DFT results

Within r2SCAN meta-GGA, Sc4AuC2S (P-6m2) is found to have a bare Drude plasma energy of 2.44 eV, a lowest bare plasma energy over all polarisations of 1.00 eV, a first (lowest) plasmon energy of 10.03 eV, a fraction of incident sunlight absorbed by an opaque specimen of 58 %, a visible light transmittance of a 10 nm film of 22 % and a spectral width of the indefinite-permittivity range of 0.00 eV.
CaRu₂GaP (I4mm) was studied in r2SCAN meta-GGA, where its bare Drude plasma energy equals 2.54 eV, its lowest bare plasma energy over all polarisations equals 1.50 eV, its first (lowest) plasmon energy equals 19.14 eV, its fraction of incident sunlight absorbed by an opaque specimen equals 50 %, its visible light transmittance of a 10 nm film equals 29 % and its spectral width of the indefinite-permittivity range equals 0.00 eV.
Within r2SCAN meta-GGA, Sr₃Cd₈Ge₄ (I4/mmm) is found to have a bare Drude plasma energy of 3.93 eV, a lowest bare plasma energy over all polarisations of 1.86 eV, a first (lowest) plasmon energy of 10.48 eV, a fraction of incident sunlight absorbed by an opaque specimen of 47 %, a visible light transmittance of a 10 nm film of 24 % and a spectral width of the indefinite-permittivity range of 0.37 eV.
Sc₂Mg₂AuHgZn₂ (P-4m2) was studied in r2SCAN meta-GGA, where its bare Drude plasma energy equals 4.86 eV, its lowest bare plasma energy over all polarisations equals 4.62 eV, its first (lowest) plasmon energy equals 12.30 eV, its plasmonic figure of merit −ε′/ε″ at 633 nm equals 0.24, its fraction of incident sunlight absorbed by an opaque specimen equals 40 % and its visible light transmittance of a 10 nm film equals 40 %.
Within r2SCAN meta-GGA, ordered Hf₀.₅Zr₀.₅Pt (Amm2) is found to have a bare Drude plasma energy of 3.92 eV, a lowest bare plasma energy over all polarisations of 3.30 eV, a first (lowest) plasmon energy of 13.89 eV, a plasmonic figure of merit −ε′/ε″ at 633 nm of 0.08, a fraction of incident sunlight absorbed by an opaque specimen of 43 % and a visible light transmittance of a 10 nm film of 29 %.
Within r2SCAN meta-GGA, Sc₈As₃P₃S (R-3m) is found to have a bare Drude plasma energy of 2.36 eV, a lowest bare plasma energy over all polarisations of 2.22 eV, a first (lowest) plasmon energy of 17.57 eV, a fraction of incident sunlight absorbed by an opaque specimen of 58 %, a visible light transmittance of a 10 nm film of 37 % and a spectral width of the indefinite-permittivity range of 0.00 eV.
Cu3InS4 (Pmn21) was studied in r2SCAN meta-GGA, where its bare Drude plasma energy equals 2.87 eV, its lowest bare plasma energy over all polarisations equals 2.26 eV, its first (lowest) plasmon energy equals 1.72 eV, its energy width of the transparent range above the plasmon equals 0.64 eV, its fraction of incident sunlight absorbed by an opaque specimen equals 58 % and its visible light transmittance of a 10 nm film equals 88 %.
Mg₂ZnIn (P4/mmm) was studied in r2SCAN meta-GGA, where its bare Drude plasma energy equals 9.57 eV, its lowest bare plasma energy over all polarisations equals 9.34 eV, its first (lowest) plasmon energy equals 11.57 eV, its plasmonic figure of merit −ε′/ε″ at 633 nm equals 0.90, its fraction of incident sunlight absorbed by an opaque specimen equals 14 % and its visible light transmittance of a 10 nm film equals 15 %.
ScNi₉Sb₂ (P4/mmm) was studied in r2SCAN meta-GGA, where its bare Drude plasma energy equals 2.19 eV, its lowest bare plasma energy over all polarisations equals 1.42 eV, its first (lowest) plasmon energy equals 16.06 eV, its plasmonic figure of merit −ε′/ε″ at 633 nm equals 0.36, its fraction of incident sunlight absorbed by an opaque specimen equals 39 % and its visible light transmittance of a 10 nm film equals 23 %.
Ba₂MgAg₄Zn₃ (P-4m2) was studied in r2SCAN meta-GGA, where its bare Drude plasma energy equals 4.65 eV, its lowest bare plasma energy over all polarisations equals 4.21 eV, its first (lowest) plasmon energy equals 8.21 eV, its plasmonic figure of merit −ε′/ε″ at 633 nm equals 0.97, its fraction of incident sunlight absorbed by an opaque specimen equals 27 % and its visible light transmittance of a 10 nm film equals 34 %.
Within r2SCAN meta-GGA, Rb3Ag2F6 (I4/mmm) is found to have a bare Drude plasma energy of 2.06 eV, a lowest bare plasma energy over all polarisations of 0.01 eV, a first (lowest) plasmon energy of 1.65 eV, an onset of interband transitions of 0.64 eV, an energy width of the transparent range above the plasmon of 2.62 eV and a fraction of incident sunlight absorbed by an opaque specimen of 76 %.
Within r2SCAN meta-GGA, Sr₂Rh₂P (C2/c) is found to have a bare Drude plasma energy of 1.67 eV, a lowest bare plasma energy over all polarisations of 0.96 eV, a first (lowest) plasmon energy of 11.46 eV, a fraction of incident sunlight absorbed by an opaque specimen of 49 %, a visible light transmittance of a 10 nm film of 30 % and a spectral width of the indefinite-permittivity range of 0.00 eV.
Within r2SCAN meta-GGA, MgHfGa (P6₃/mmc) is found to have a bare Drude plasma energy of 3.67 eV, a lowest bare plasma energy over all polarisations of 2.47 eV, a first (lowest) plasmon energy of 15.13 eV, a fraction of incident sunlight absorbed by an opaque specimen of 45 %, a visible light transmittance of a 10 nm film of 20 % and a spectral width of the indefinite-permittivity range of 0.00 eV.
Within r2SCAN meta-GGA, Mg₃InSn₂ (Cmmm) is found to have a bare Drude plasma energy of 9.09 eV, a lowest bare plasma energy over all polarisations of 7.97 eV, a first (lowest) plasmon energy of 12.43 eV, a plasmonic figure of merit −ε′/ε″ at 633 nm of 0.52, a fraction of incident sunlight absorbed by an opaque specimen of 18 % and a visible light transmittance of a 10 nm film of 17 %.
Within r2SCAN meta-GGA, LaPd₃Al₂ (Cmcm) is found to have a bare Drude plasma energy of 3.80 eV, a lowest bare plasma energy over all polarisations of 2.98 eV, a first (lowest) plasmon energy of 12.63 eV, a plasmonic figure of merit −ε′/ε″ at 633 nm of 0.49, a fraction of incident sunlight absorbed by an opaque specimen of 38 % and a visible light transmittance of a 10 nm film of 33 %.
BaAgS2 (P4/mmm) was studied in r2SCAN+rVV10, where its bare Drude plasma energy equals 3.97 eV, its lowest bare plasma energy over all polarisations equals 0.37 eV, its first (lowest) plasmon energy equals 2.48 eV, its onset of interband transitions equals 0.46 eV, its energy width of the transparent range above the plasmon equals 0.00 eV and its plasmonic figure of merit −ε′/ε″ at 633 nm equals 0.42.
Within r2SCAN meta-GGA, Cu5AgAu6 (Immm) is found to have a bare Drude plasma energy of 8.32 eV, a lowest bare plasma energy over all polarisations of 7.99 eV, a plasmonic figure of merit −ε′/ε″ at 633 nm of 1.4, a fraction of incident sunlight absorbed by an opaque specimen of 21 %, a visible light transmittance of a 10 nm film of 44 % and a spectral width of the indefinite-permittivity range of 0.00 eV.
Hf₇B₄C₄ (Immm) was studied in r2SCAN meta-GGA, where its bare Drude plasma energy equals 3.30 eV, its lowest bare plasma energy over all polarisations equals 1.38 eV, its first (lowest) plasmon energy equals 21.43 eV, its fraction of incident sunlight absorbed by an opaque specimen equals 52 %, its visible light transmittance of a 10 nm film equals 25 % and its spectral width of the indefinite-permittivity range equals 0.33 eV.
Sr₆Sn₂ON (Fm-3m) was studied in r2SCAN+rVV10, where its bare Drude plasma energy equals 2.42 eV, its first (lowest) plasmon energy equals 8.04 eV, its fraction of incident sunlight absorbed by an opaque specimen equals 71 %, its visible light transmittance of a 10 nm film equals 58 % and its mean imaginary part of the interband dielectric function from 800 to 2500 nm equals 3.1.
Within r2SCAN meta-GGA, LaZn₅ (Cmmm) is found to have a bare Drude plasma energy of 4.97 eV, a lowest bare plasma energy over all polarisations of 4.63 eV, a first (lowest) plasmon energy of 12.42 eV, a plasmonic figure of merit −ε′/ε″ at 633 nm of 0.61, a fraction of incident sunlight absorbed by an opaque specimen of 28 % and a visible light transmittance of a 10 nm film of 17 %.
Mg₃Ag₄In (P4/mmm) was studied in r2SCAN meta-GGA, where its bare Drude plasma energy equals 7.69 eV, its lowest bare plasma energy over all polarisations equals 7.58 eV, its first (lowest) plasmon energy equals 8.75 eV, its plasmonic figure of merit −ε′/ε″ at 633 nm equals 0.22, its fraction of incident sunlight absorbed by an opaque specimen equals 24 % and its visible light transmittance of a 10 nm film equals 15 %.
TiNb₁₂In₃ (Pmmm) was studied in r2SCAN meta-GGA, where its bare Drude plasma energy equals 2.85 eV, its lowest bare plasma energy over all polarisations equals 2.76 eV, its first (lowest) plasmon energy equals 18.93 eV, its plasmonic figure of merit −ε′/ε″ at 633 nm equals 0.15, its fraction of incident sunlight absorbed by an opaque specimen equals 36 % and its visible light transmittance of a 10 nm film equals 18 %.
Within r2SCAN meta-GGA, Bi₅O₂S₅ (C2/m) is found to have a bare Drude plasma energy of 1.78 eV, a lowest bare plasma energy over all polarisations of 1.48 eV, a first (lowest) plasmon energy of 17.94 eV, a fraction of incident sunlight absorbed by an opaque specimen of 63 %, a visible light transmittance of a 10 nm film of 34 % and a spectral width of the indefinite-permittivity range of 0.00 eV.
Within r2SCAN meta-GGA, Co₂Pt (Cmcm) is found to have a bare Drude plasma energy of 5.40 eV, a lowest bare plasma energy over all polarisations of 5.23 eV, a plasmonic figure of merit −ε′/ε″ at 633 nm of 0.37, a fraction of incident sunlight absorbed by an opaque specimen of 31 %, a visible light transmittance of a 10 nm film of 14 % and a spectral width of the indefinite-permittivity range of 0.00 eV.
Within r2SCAN meta-GGA, CaRhIrAl₂ (P4/nmm) is found to have a bare Drude plasma energy of 4.02 eV, a lowest bare plasma energy over all polarisations of 3.04 eV, a first (lowest) plasmon energy of 15.38 eV, a plasmonic figure of merit −ε′/ε″ at 633 nm of 0.20, a fraction of incident sunlight absorbed by an opaque specimen of 39 % and a visible light transmittance of a 10 nm film of 22 %.
Within r2SCAN meta-GGA, AgZn (Cmmm) is found to have a bare Drude plasma energy of 9.26 eV, a lowest bare plasma energy over all polarisations of 8.98 eV, a first (lowest) plasmon energy of 10.20 eV, a plasmonic figure of merit −ε′/ε″ at 633 nm of 1.4, a fraction of incident sunlight absorbed by an opaque specimen of 18 % and a visible light transmittance of a 10 nm film of 33 %.
Within r2SCAN meta-GGA, Sr₂Cu₂Sn₃ (Cmcm) is found to have a bare Drude plasma energy of 3.33 eV, a lowest bare plasma energy over all polarisations of 2.39 eV, a first (lowest) plasmon energy of 12.26 eV, a fraction of incident sunlight absorbed by an opaque specimen of 50 %, a visible light transmittance of a 10 nm film of 22 % and a spectral width of the indefinite-permittivity range of 0.00 eV.
Sc₆NiGe₂ (P-62m) was studied in r2SCAN meta-GGA, where its bare Drude plasma energy equals 2.32 eV, its lowest bare plasma energy over all polarisations equals 1.34 eV, its first (lowest) plasmon energy equals 14.84 eV, its fraction of incident sunlight absorbed by an opaque specimen equals 50 %, its visible light transmittance of a 10 nm film equals 31 % and its spectral width of the indefinite-permittivity range equals 0.00 eV.
Within r2SCAN meta-GGA, ScPd₉Bi₂ (P4/mmm) is found to have a bare Drude plasma energy of 2.83 eV, a lowest bare plasma energy over all polarisations of 2.21 eV, a plasmonic figure of merit −ε′/ε″ at 633 nm of 0.03, a fraction of incident sunlight absorbed by an opaque specimen of 39 %, a visible light transmittance of a 10 nm film of 15 % and a spectral width of the indefinite-permittivity range of 0.00 eV.
CoIr₂ (Immm) was studied in r2SCAN meta-GGA, where its bare Drude plasma energy equals 6.65 eV, its lowest bare plasma energy over all polarisations equals 5.97 eV, its plasmonic figure of merit −ε′/ε″ at 633 nm equals 0.27, its fraction of incident sunlight absorbed by an opaque specimen equals 27 %, its visible light transmittance of a 10 nm film equals 9 % and its spectral width of the indefinite-permittivity range equals 0.00 eV.
LaFe₂B₂ (I4/mmm) was studied in r2SCAN meta-GGA, where its bare Drude plasma energy equals 2.78 eV, its lowest bare plasma energy over all polarisations equals 2.46 eV, its first (lowest) plasmon energy equals 13.59 eV, its fraction of incident sunlight absorbed by an opaque specimen equals 49 %, its visible light transmittance of a 10 nm film equals 29 % and its spectral width of the indefinite-permittivity range equals 0.00 eV.
VWMo₂ (P4/mmm) was studied in r2SCAN meta-GGA, where its bare Drude plasma energy equals 7.40 eV, its first (lowest) plasmon energy equals 11.24 eV, its plasmonic figure of merit −ε′/ε″ at 633 nm equals 0.07, its fraction of incident sunlight absorbed by an opaque specimen equals 35 %, its visible light transmittance of a 10 nm film equals 17 % and its spectral width of the indefinite-permittivity range equals 0.00 eV.